DFT results

| Crystal | Space group | System | Method | Remark | Result |
|---|---|---|---|---|---|
| HfZr4C5 | I4/mmm | (110) surface, 4.7 Å film | HISS | - | density of states within about 0.2 eV of the Fermi energy 0.045 states/eV per atom |
| AuAl₈ | #139 | - | r2SCAN+rVV10 | - | density of states within about 0.2 eV of the Fermi energy 0.306 states/eV per atom |
| CaPtSn | P-62m | (10-10) surface, 19.1 Å film | HSE12s | - | density of states within about 0.2 eV of the Fermi energy 0.357 states/eV per atom |
| LaAuSi | #187 | (112̄0)-oriented surface, 10.8 Å film | DFT-HSE06 | - | density of states within about 0.2 eV of the Fermi energy 0.382 states/eV per atom |
| Fe2PdNi | I4/mmm | (100) surface, 3.6 Å film | HSEsol | - | density of states within about 0.2 eV of the Fermi energy 0.346 states/eV per atom; spin polarisation in the vicinity of the Fermi level -21.66 %; maximum site-projected spin moment 3.405 Bohr magnetons |
| Ti2TaSn | P4/mmm | (110) surface, 4.8 Å film | DFT-PBEsol | - | density of states within about 0.2 eV of the Fermi energy 1.595 states/eV per atom |
| Sr₄Pt₂Au | #166 | - | DFT (LDA) | - | density of states within about 0.2 eV of the Fermi energy 0.582 states/eV per atom |
| Zn2InAl2 | - | (100) film, about 10 Å thick (on the ordered crystal's own axes), with Tl for the outermost In | DFT-r2SCAN | - | density of states within about 0.2 eV of the Fermi energy 0.378 states/eV per atom |
| Y₂RhSn | #11 | (010)-oriented surface, 3.9 Å film | DFT-PBEsol | - | density of states within about 0.2 eV of the Fermi energy 0.789 states/eV per atom |
| SrIrCoSi₂ | #119 | - | DFT-r2SCAN | - | density of states within about 0.2 eV of the Fermi energy 0.288 states/eV per atom |
| Nb2NiGe2 | C2/m | (100) surface, 17.1 Å film | DFT-HSE06 | - | density of states within about 0.2 eV of the Fermi energy 0.311 states/eV per atom |
| Ca₂Zn₃In | #8 | (010)-oriented surface, 9.1 Å film | optPBE-vdW | - | density of states within about 0.2 eV of the Fermi energy 0.674 states/eV per atom |
| Ti₅Mn₄Co | #123 | (110)-oriented surface, 8.3 Å film | DFT-PBEsol | - | density of states within about 0.2 eV of the Fermi energy 1.077 states/eV per atom; maximum site-projected spin moment 1.900 Bohr magnetons |
| Ti₂VN₃ | #11 | (010)-oriented surface, 8.8 Å film | optB88-vdW | - | density of states within about 0.2 eV of the Fermi energy 0.463 states/eV per atom |
| TiVGe | P4/nmm | (100) surface, 10.6 Å film | DFT-PBEsol | - | density of states within about 0.2 eV of the Fermi energy 0.909 states/eV per atom |
| Mg₅Bi | #189 | (101̄0)-oriented surface, 19.2 Å film | DFT-r2SCAN | - | density of states within about 0.2 eV of the Fermi energy 0.463 states/eV per atom |
| RuPt₅ | #123 | (110)-oriented surface, 5.8 Å film | DFT-HSE06 | doubtful | density of states within about 0.2 eV of the Fermi energy 0.888 states/eV per atom |
| Pt₅Zn | #123 | (110)-oriented surface, 9.7 Å film | vdW-DF3-opt2 | doubtful | density of states within about 0.2 eV of the Fermi energy 1.238 states/eV per atom |
| PtNi6Zn2 | C2/m | (100) surface, 7.6 Å film | DFT-r2SCAN | - | density of states within about 0.2 eV of the Fermi energy 0.821 states/eV per atom; spin polarisation in the vicinity of the Fermi level -48.22 %; maximum site-projected spin moment 0.942 Bohr magnetons |
| Ga₂SbS₄ | #87 | (100)-oriented surface, 10.8 Å film | rMS-RPBEl | - | density of states within about 0.2 eV of the Fermi energy 0.665 states/eV per atom |
| ZrPd₂Au | #139 | - | DFT-HSE06 | - | density of states within about 0.2 eV of the Fermi energy 0.281 states/eV per atom; average Fermi velocity 6.911 10⁵ m/s |
| Nb₂Mo | #139 | - | WC | - | density of states within about 0.2 eV of the Fermi energy 0.920 states/eV per atom; average Fermi velocity 5.222 10⁵ m/s |
| Ru₂Rh₃Pt₄ | #12 | (100)-oriented surface, 21.8 Å film | DFT-PBEsol | - | density of states within about 0.2 eV of the Fermi energy 1.361 states/eV per atom |
| Zr₂ZnC | #63 | (001)-oriented surface, 4.5 Å film | BEEF-vdW | - | density of states within about 0.2 eV of the Fermi energy 0.766 states/eV per atom |
| CoNi₃Cu₂ | - | (0001)-oriented film, about 12 Å thick | DFT-r2SCAN | - | density of states within about 0.2 eV of the Fermi energy 0.964 states/eV per atom; spin polarisation in the vicinity of the Fermi level -66.04 %; maximum site-projected spin moment 2.038 Bohr magnetons |
| Ca₂Ir₂In | #127 | - | DFT-PBEsol | - | density of states within about 0.2 eV of the Fermi energy 0.275 states/eV per atom; Hill shear modulus 38.89 GPa; VRH Young's modulus 102.1 GPa; elastic stiffness c11 158.9 GPa; elastic stiffness c12 105.1 GPa; elastic stiffness c13 44.62 GPa |
| HfCu₂Al | #194 | (101̄0)-oriented surface, 10.8 Å film | BEEF-vdW | - | density of states within about 0.2 eV of the Fermi energy 0.531 states/eV per atom |
| Ca₃PdIn₃Ge₂ | #189 | (101̄0)-oriented surface, 18.9 Å film | GAM | doubtful | density of states within about 0.2 eV of the Fermi energy 0.470 states/eV per atom |
| NiAu₂In | #139 | - | DFT-r2SCAN | - | density of states within about 0.2 eV of the Fermi energy 0.464 states/eV per atom; average Fermi velocity 8.208 10⁵ m/s |
| Rh₃Pt | #194 | (0001)-oriented surface, 8.8 Å film | rev-vdW-DF2 | - | density of states within about 0.2 eV of the Fermi energy 2.075 states/eV per atom |
| SrPt₂In₂ | #12 | (010)-oriented surface, 8.8 Å film | WC | - | density of states within about 0.2 eV of the Fermi energy 0.544 states/eV per atom |
| AgCu₆ | #71 | (110)-oriented surface, 8.4 Å film | DFT-HSE06 | - | density of states within about 0.2 eV of the Fermi energy 0.235 states/eV per atom |